BeMg3Se2Te2 (Pmm2); r2SCAN; calculated band gap E<sub>g</sub>: 2.63 eV
monoclinic AgHg<sub>2</sub>InSe<sub>3</sub>S (Cm, monoclinic); r2SCAN; avg. distance from S to its 4 NNs: 2.642 Å; avg. distance from Se to its 4 NNs: 2.634 Å
AgCd2InS4 (I-42m), -3% biaxial strain in the (001) plane; DD-r2SCANH; calculated direct gap E<sub>g</sub>,dir: 2.131 eV
tetragonal Ag<sub>2</sub>CuSbTe<sub>4</sub> (I-42m, tetragonal); HSE06; density of electronic states g(E) within roughly 0.2 eV on either side of the Fermi level: 0.063 states/eV per atom
monoclinic KAgZn<sub>3</sub>S<sub>4</sub> (Cm, monoclinic); SevenNet-0 (machine-learned potential); θ<sub>D</sub> from the mean sound velocity: 221.7 K
orthorhombic InGa<sub>3</sub>Al<sub>2</sub>As<sub>6</sub> (Pmm2, orthorhombic); PBEsol (remark: without LO-TO splitting); highest phonon wavenumber at q = 0 (without LO–TO splitting): 365 cm^-1
rhombohedral BaCa<sub>8</sub>P<sub>6</sub> (R-3, rhombohedral); MACE-MPA-0 (machine-learned potential); C<sub>44</sub>: 30.48 GPa; Γ-point frequency of the computational cell's topmost phonon branch: 259.8 cm^-1; VRH Poisson's ratio: 0.272; isotropic aggregate V<sub>P</sub>: 5.345 km/s; isotropic aggregate V<sub>S</sub>: 2.991 km/s; θ<sub>D</sub> from the mean sound velocity: 326.6 K
Tl2Ga2S3Te (P3m1); r2SCAN+D3(BJ); m<sub>e</sub>*: 0.16 m₀